- Pb4 S1 Se2 Te1 (R3m): rSCAN (remark: doubtful: it includes the strain energy of another functional's geometry) energy of formation -0.63 eV per atom